{"compound": "Hf0.5Zr0.5O2:Gd,F (P21/c monoclinic) with 12.5% cation-site Gd and 6.25% anion-site F", "system": "fully relaxed, single Hf14Zr14Gd4O60F4 SQS", "method": "HSE", "remark": "not checked against measurements", "average high-frequency dielectric constant ε∞": 4.21}
{"compound": "S_1 on Zr(0001)", "method": "transition-state theory on PBEsol", "remark": "the same calculation in r2SCAN+rVV10 missed its lab check on barriers; the prefactor is assumed, and may be tenfold off; only a scale, as the barrier is under 3 kT", "k_hop per path along the easiest direction (T = 250 °C) [s⁻¹]": 7.3e+11, "k_hop per path along the easiest direction (T = 400 °C) [s⁻¹]": 1.7e+12}
{"compound": "GaAs", "system": "tantalum interstitial, charge +1, spin 1, about C3v symmetry, nucleus: Ga with 4 As at 2.38 to 2.55 Å and 1 Ta at 2.69 Å, 2.69 Å from the atom with the most spin, mean of 3 alike", "method": "r2SCAN on HSE06 geometries", "remark": "the isotropic part lacks core polarization; in a test radical the isotropic part was over 25% off the all-electron value", "isotropic hf interaction constant a of ⁶⁹Ga [MHz]": -31.5, "⁶⁹Ga anisotropic hyperfine parameter b (A∥ = a + 2b) [MHz]": 4.62}
{"compound": "gaseous SbHF", "system": "name: fluorohydridoantimony", "method": "G0W0@ωB97X-D3(BJ)//ωB97X-D3(BJ)", "remark": "not checked against measurements", "ionization energy of occupied level 7, counted from the highest, degenerate levels grouped [eV]": 14.8, "ionization energy of occupied level 8, counted from the highest, degenerate levels grouped [eV]": 18.3, "ionization energy of occupied level 9, counted from the highest, degenerate levels grouped [eV]": 19.0, "ionization energy of occupied level 10, counted from the highest, degenerate levels grouped [eV]": 35.4}
{"compound": "Pd2Al3", "space_group": "P-3m1", "system": "free-standing 0.44 nm thick (10-10) film, 4 atomic layers, both faces Al-terminated", "method": "RPBE on rescaled r2SCAN geometries", "remark": "this method missed its lab check on elements' work functions", "work function [eV]": 4.18}
{"compound": "aqueous [As(H2PO4)2(OH)]", "system": "trigonal pyramidal, singlet, ligand bound by 2 phosphoryl O, protonated at phosphoryl O ×4; ligand, in any protonation state: phosphate", "method": "B3LYP-D4/C-PCM with no outer waters", "As–O_phosphoryl distance [Å]": 1.872, "As–OH bond length [Å]": 1.772}
{"compound": "Ge(100)-(2×1), with one F on each dimer atom", "system": "etch step (*Ge)GeF3 + HCl(g) → *GeH + GeClF3(g) (HCl breaking the last Ge-Ge back bond; once the site has reacted with 2 F2), 1.28 nm² cell", "method": "HSE06-D3(BJ)//r2SCAN+rVV10", "remark": "r2SCAN+rVV10 missed its lab check on barriers; may include the relief of strain in an etched pit; other bonds change too", "reverse barrier from the adsorbed products [eV]": 0.73}
{"compound": "T-phase (P42/nmc) Hf0.5Zr0.5O2 (101) film with 6 layers of metal ions and vacuum on both sides", "system": "indexed on a 3.6 × 3.6 × 5.2 Å cell, Hf and Zr in alternate planes, with 2 H2O taken up on each face, doped with 1 La for Hf and 1 interstitial H per 45 Å² cell, dopants in the second cation layer at the face with the higher vacuum level before doping", "method": "PBEsol on r2SCAN+rVV10 geometries", "remark": "not checked against measurements", "solution energy with chemical potentials set by H2O, hexagonal La2O3 and monoclinic HfO2 [eV per La]": -0.518}
{"compound": "a-Al2O3 on a-In3GaZn2O8", "system": "O atom (bonded to 3 Al at 1.79 to 1.86 Å; 2.7 Å from the defect's centre; 1.2 Å into the amorphous Al2O3 from the interface) at an O vacancy (charge 0; 1.1 Å into the amorphous In3GaZn2O8 from the interface) in a stack", "method": "HSE06 ΔSCF", "remark": "atoms' shifts narrowly missed their lab check; one small model of the interface; includes a wider rearrangement of the stack; atoms move off their sites", "O 1s CLS vs. the same atom with the defect absent [eV]": -0.16}
{"compound": "InAl3P4", "space_group": "P-43m", "system": "F on P's site, an ordered alloy", "method": "r²SCAN", "Bader charge on F for defect charge state q = +2 [e]": -0.97, "Bader charge on F for defect charge state q = 0 [e]": -1.00}
{"compound": "a single Na adatom on Si(100)-(2×1), with one H on each dimer atom", "method": "r2SCAN+rVV10", "remark": "this method missed its lab check on metal adatoms; may depend on the cell and k-mesh", "adatom adsorption energy, E_ads = E(slab+atom) − E(slab) − E(atom) [eV]": -1.093}
{"compound": "the reaction N2* → 2 N* on Al-terminated NiAl(100)", "method": "RPBE//rev-vdW-DF2", "remark": "not checked against measurements", "reaction energy at infinite separation of the adsorbed species [eV]": -1.93}
{"compound": "Hf_Zn at the 180° (21-30) domain wall in wurtzite ZnO", "system": "kinked IDB*, kink spacing 2½ cells, migrating by kink motion, charge state +2, one defect per 89 Å² of wall", "method": "LDA on r2SCAN+rVV10 geometries", "remark": "not checked against measurements", "domain-wall propagation barrier in the absence of the defect, at equal wall area [eV]": 0.524}
{"compound": "a single W adatom on Ag(111) under 1.5% of biaxial compression", "method": "GGA-PBEsol", "remark": "the same calculation in r2SCAN+rVV10 missed its lab check on metal adatoms", "adatom adsorption energy, E_ads = E(slab+atom) − E(slab) − E(atom) [eV]": -2.695}
{"compound": "rearranged form of amorphous Si3N4 with F and NH", "system": "one impact of a neutral 50 eV Ar atom, incident at 55° from the normal, on a line that passes 0.90 Å from H 0.7 Å above the top and 0.89 Å from N at the top, slab at 0 K", "method": "r2SCAN molecular dynamics", "remark": "not checked against measurements; one trajectory, not a mean; a learned potential made the glass", "number of bonds of the slab remaining broken among retained atoms, after relaxation": 0.00}
{"compound": "an antiparallel bilayer of CdCl2 on SnSe2 sliding from AbC AcB to AbC BaC stacking", "system": "sites lettered from the bottom, anions in capitals, strained to a common lattice", "method": "optB86b-vdW", "remark": "not checked against measurements", "lattice parameter [Å]": 3.827, "Δ(V_vac,top − V_vac,bottom) [mV]": -7.7, "2D ferroelectric polarization (half the magnitude of the out-of-plane dipole change per area on switching) [pC/m]": 0.034}
{"compound": "amorphous oxide with a metal composition of In:Ga:Zn = 1:2:1", "system": "Ga atom (bonded to 4 O; 3.81 Å from the defect) at an O vacancy with two H 2.2 and 4.7 Å away (charge +2; as one H on metal and a hydroxyl; the missing O was bonded to 2 In, 1 Ga and 1 Zn; the metals nearest to the vacant site are Zn at 2.0 Å, Ga at 2.1 Å, In at 2.5 Å, In at 2.9 Å and Ga at 3.2 Å)", "method": "HSE06 on r2SCAN geometries", "remark": "such values missed their lab check; a learned potential made the glass", "C_Q (e²qQ/h) of ⁷¹Ga [MHz]": 15.9}
{"compound": "bare (111)-oriented platinum surface", "system": "surface Pt atom (bonded to 9 Pt, and to O of the adsorbate; 0.1 Å above the adsorbate-free surface's top heavy atom) beside intact adsorbed MoO2Cl2, θ = 0.94 nm⁻²", "method": "r2SCAN+rVV10", "remark": "partly dissociated, with a bond stretched by over 18%", "minimum bond distance r_min(Pt–Pt) [Å]": 2.73, "length of the longest platinum–platinum bond [Å]": 2.91, "length of the Pt-O bond to the adsorbed species [Å]": 2.09}
{"compound": "hydroxylated hexagonal La2O3(0001) surface at a coverage of 10.0 OH nm⁻²", "system": "surface O atom (bonded to H and 2 La; accepting an H bond from O; 0.2 Å above the adsorbate-free surface's top heavy atom) beside the adsorbed product of the step O-Ta(NMe2)4* + H2O → O-Ta(NMe2)3(OH)* + HNMe2 (earlier: Ta(NMe2)5 binds at O-H and loses NMe2 as HNMe2), θ = 0.83 nm⁻²", "method": "PBEsol ΔSCF on r2SCAN+rVV10 geometries", "remark": "its lab check passed, but had no case like this; one of several forms of this termination; the surface is metastable, as it has a lower form; the substrate's O line converged slowly; the product may have lower forms; a little less sure, as it converged slowly", "O 1s binding energy shift relative to the substrate peak [eV]": 2.14}
{"compound": "HF adsorbed on Si-terminated HfSi(210) (axes b < c < a)", "method": "rev-vdW-DF2", "vibrational zero-point energy change accompanying adsorption [eV]": 0.02, "q_Bader(ads) [e]": -0.15, "Δφ on adsorption at 1.07 nm² per adsorbate [eV]": 0.04, "highest-frequency harmonic mode of the adsorbate [cm-1]": 2617}
{"compound": "aqueous Si-C bond scission in Si(OSiH3)2(OH)-CH3 (low-k OSG cluster model) by 2 HF", "system": "3 additional explicit water molecules, 1 M preassociated etchant, associative pathway", "method": "LC-ωPBE-D3(BJ)/SMD//B3LYP-D4", "remark": "this method missed its lab check; the change with temperature is unreliable", "common logarithm of the transition-state theory (TST) rate per bond per second with 1 molar pre-associated etchant at 80 °C": -15.2}
{"compound": "breakdown of RhH(CO)4* into RhH(CO)3* and CO* on an Rh(111) surface carrying a preadsorbed H layer of 9.9 atoms per nm²", "system": "supercell area of 1.01 nm²", "method": "RPBE//rev-vdW-DF2", "remark": "the clean surface was searched harder than the layer; the top lies below the separated reactants or products", "transition-state energy relative to that on the clean surface, both referenced to the gas phase [eV]": 0.17}
{"compound": "crystalline Si(001) with a nitrided SiO2 overlayer", "system": "Si atom (bonded to 3 O at 1.61 to 1.62 Å and 1 N at 1.73 Å; 2.1 Å from the defect's centre; 1.7 Å into the amorphous SiO2 from the interface) at an N dangling bond (backed by two Si) with added F (charge 0; 2.1 Å into the amorphous SiO2 from the interface) in a stack", "method": "PBEsol ΔSCF on HSE06 geometries", "remark": "atoms' shifts narrowly missed their lab check; one small model of the interface; the frozen core made Si's shifts 12% too large in test molecules", "Si 2p CLS vs. the same atom with the defect absent [eV]": 0.17, "Si 2p ΔBE, initial-state part (with defect minus without, same atom) [eV]": 0.21, "final-state (screening) contribution to the Si 2p binding energy shift relative to the same atom in the defect-free structure [eV]": -0.04}
{"compound": "near-interface B_Si in SiO2/4H-SiC (polar faces)", "system": "1.5 Å deep in 4H-SiC from interface 2, SiO2 on the (000-1) C face, 4-fold C-coordinated site", "method": "HISS", "remark": "one site in one model; shallow levels aren't counted", "stable charge state at the VBM of 4H-SiC [e]": 1, "stable charge state for EF at the 4H-SiC conduction band minimum [e]": -1}